DFT results

- bixbyite In2O3 (No. 206), point defect Cr_In, charge +2, spin 1/2, on the In site with 6 O at a mean 2.19 Å, about C2 symmetry, nucleus: In with 6 O at 2.12 to 2.32 Å, 3.35 Å from the atom with the most spin, mean of 2 alike: HSE NQCC of ¹¹⁵In -95.2 MHz, electric field gradient asymmetry parameter 0.68, atomic spin population (Voronoi partitioning) 0.004 electrons, net s-electron spin within the atom's projector augmented-wave sphere 0.002 electrons, atomic p spin population ρ_p (PAW sphere) 0.002 electrons, d-orbital spin population in the atom's PAW sphere 0.001 electrons